crystal, symmetry, system, theory, remark, result
C2GeInTi4, P-6m2, -, N12, -, electronic density of states near the Fermi level (within about 0.2 eV) 0.418 states/eV per atom
filled beta-Mn-type Mo3NPd2, -, "(001) slab, slab thickness = 8.5 Å", r2SCAN, -, electronic density of states near the Fermi level (within about 0.2 eV) 0.726 states/eV per atom
AuPdPt4, P4/mmm, -, vdW-DF2, -, electronic density of states near the Fermi level (within about 0.2 eV) 1.450 states/eV per atom
V2Pt3, I4/mmm, "(110) surface, 7.6 Å film", HSEsol, -, electronic density of states near the Fermi level (within about 0.2 eV) 0.735 states/eV per atom
LaOSe2V, C2/m, "(010) slab, slab thickness = 5.8 Å", PBEsol, -, electronic density of states near the Fermi level (within about 0.2 eV) 0.363 states/eV per atom; DOS spin polarization near E_F 81.88 %; max. atomic spin moment m_s 2.069 μ_B
Al3Co2, R-3m, "(10-11) slab, slab thickness = 4.7 Å", HSE06, -, electronic density of states near the Fermi level (within about 0.2 eV) 0.210 states/eV per atom; max. atomic spin moment m_s 1.980 μ_B
D03 Mg3Tb, -, -, r2SCAN, doubtful, electronic density of states near the Fermi level (within about 0.2 eV) 1.975 states/eV per atom; average electron speed at the Fermi level 1.374 10⁵ m/s; DOS spin polarization near E_F -77.57 %
Co6Ge6Ta, P6/mmm, "(10-11) slab, slab thickness = 11.2 Å", HISS, -, electronic density of states near the Fermi level (within about 0.2 eV) 0.281 states/eV per atom
Al2CaRh2, P4/nmm, "(100) slab, slab thickness = 8.5 Å", PBEsol, doubtful, electronic density of states near the Fermi level (within about 0.2 eV) 0.454 states/eV per atom
CaGa3Ir, I4mm, -, r2SCAN+SOC, -, electronic density of states near the Fermi level (within about 0.2 eV) 0.448 states/eV per atom
Hf4AuZnC2, P-6m2, "(11-20) surface, 8.1 Å film", HSE12s, -, electronic density of states near the Fermi level (within about 0.2 eV) 0.459 states/eV per atom
SrPtZn, P-6m2, "(11-20) surface, 4.3 Å film", PBEsol, doubtful, electronic density of states near the Fermi level (within about 0.2 eV) 0.380 states/eV per atom